Computed values

Compound	Space group	System	Method	Remark	Result
Li2Cr2O7	Fdd2	-	HSE06	-	calculated minimum direct band gap 3.67 eV
Mg7Bi2O10	No. 4	-	r2SCAN+U	-	cell volume per atom 11.4 Å³/atom
KHfZr2O2N2	R3m	-	r2SCAN	-	enthalpy of formation -2.31 eV per atom
AgNdCl4	No. 125	-	r2SCAN+rVV10	-	enthalpy of formation -2.02 eV per atom
TiReB3	Cmcm	(101) surface	PBEsol	-	workfunction 4.61 eV
Zr4PbO2	P63/mmc	(10-12) surface	r2SCAN	perhaps lowered by a distortion	surface energy per unit area 1.25 J/m^2
SnZnGeO5	No. 58	-	HSE06	-	calculated minimum direct band gap 2.81 eV; calculated fundamental gap including spin–orbit effects 2.64 eV
AgLuSe2	No. 62	-	HSE06	-	total magnetic moment per atom 0.00 μB/atom
WLuN3	No. 11	-	HSE06	-	calculated minimum direct band gap 2.94 eV; calculated fundamental gap including spin–orbit effects 2.82 eV
Rh6Ni6Y2As8H	No. 1	treated as non-magnetic	r2SCAN	-	cell volume per atom 14.2 Å³/atom
HgCuSiPS2	No. 20	-	HSE06	-	cell volume per atom 20.2 Å³/atom
β′-molybdic oxide	No. 14	-	r2SCAN+U	-	bulk modulus B_0 35 GPa
CsTh2As2P	P3m1	-	r2SCAN+rVV10	-	crystal density 6.74 g/cm^3; energy above the lowest-energy combination of other phases 26 meV per atom; cohesive energy per atom 5.18 eV per atom
Cs3Cu3Sb2O8	R-3m	(0001) surface	r2SCAN	-	IP 4.91 eV
Li2SrB13	Cmmm	-	r2SCAN	-	crystal density 2.67 g/cm^3; energy above the lowest-energy combination of other phases 48 meV per atom; cohesive energy per atom 5.66 eV per atom
Sn2TlMg2As5	No. 20	-	HSE06	-	calculated minimum direct band gap 1.10 eV; calculated fundamental gap including spin–orbit effects 0.81 eV
ZrInN2	No. 166	-	r2SCAN	-	crystal density 7.74 g/cm^3; cohesive energy per atom 5.13 eV per atom; D(E_F) 0.39 per eV per atom
Pt3NiWV	No. 25	neutral Va_{Ni}, at the Ni-rich extreme	r2SCAN	-	ΔE_f 1.71 eV
CdAg12Ca5Te12	No. 2	-	HSEsol	-	enthalpy of formation -0.72 eV per atom
(110) Au12Ti surface	No. 204	-	RPBE	on (110), next to Au	DFT-RPBE CO2 dissociation barrier starting from the gas-phase molecule 3.09 eV; RPBE transition-state energy for CO2 dissociation 3.09 eV; final-state energy E_FS for CO2 dissociation (adjacent fragments, RPBE) 2.89 eV
ZrPo3	P21/m	-	r2SCAN+D4	-	exfoliation energy normalised by in-plane area 18.9 meV Å⁻²; exfoliation energy excluding the vdW contribution 7.8 meV Å⁻²
(211) inverse spinel magnesium ferrite surface	No. 74	-	r2SCAN	may be polar	surface energy per unit area 1.56 J/m^2
SrCaCdF6	Imm2	-	HSE06	-	calculated band gap 7.10 eV
copper diphosphide	No. 14	-	GLLB-SC	-	calculated offset of the lowest direct bandgap above the fundamental bandgap with the GLLB-SC functional 0.03 eV
Zn3Be9As4Te6	No. 21	-	r2SCAN	-	elastic shear modulus 44 GPa; modulus of elasticity 109 GPa
Ni16Y6Ge7	No. 225	H_{i}	r2SCAN	-	binding energy of a single interstitial H atom 1.21 eV; lattice volume expansion due to a single hydrogen interstitial -1.4 Å³; change in the cell's net magnetic moment due to a single hydrogen interstitial 0.00 μ_B
W8Hf3Na3N16	No. 164	-	r2SCAN+rVV10	-	crystal density 11.38 g/cm^3; energy above the lowest-energy combination of other phases 78 meV per atom; cohesive energy per atom 6.49 eV per atom; D(E_F) 0.10 per eV per atom
(201) VZr2Si2 surface	No. 127	-	r2SCAN	-	surface energy per unit area 1.95 J/m^2
BeZnSi2N4	No. 7	-	HSE06	-	enthalpy of formation -1.06 eV per atom
FeMgO2	No. 51	-	r2SCAN+U	-	bulk modulus B_0 169 GPa
V3MnO7	No. 62	-	r2SCAN+U	-	crystal density 3.93 g/cm^3; energy above the lowest-energy combination of other phases 14 meV per atom
(011) Cu12Bi11GdCaSr11S36 surface	No. 6	-	r2SCAN	-	surface energy per unit area 0.39 J/m^2